Calculated properties

BaSbSe$_2$F (P4/nmm, #129), 121Sb Mössbauer spectrum by r2SCAN+rVV10 → δ$_{IS}$ (Sb, rel. to InSb) -5.85 mm/s, electric quadrupole interaction parameter eQV_zz for antimony 8.83 mm/s, main component V$_{zz}$ of the EFG tensor at Sb -20.1 ×10²¹ V/m², electric field gradient asymmetry η at the antimony nucleus 0.00
Lu5Si3C (P63/mcm) by r2SCAN → volume per atom 20.0 Å3/atom
SrTa$_2$Nb$_2$O$_6$ (P4/mmm, #123) by r2SCAN → Sr 4d PDOS at E$_F$ (states/eV/Sr atom) 0.029, Ta 5d PDOS at E$_F$ (states/eV/Ta atom) 0.64, Nb 4d PDOS at E$_F$ (states/eV/Nb atom) 0.17, O 2p PDOS at E$_F$ (states/eV/O atom) 0.033
ThCr2Si2-type YIr$_2$Si$_2$ by r2SCAN → ε$_2$^inter(3 eV) 11, ε$_2$^inter(5 eV) 9.5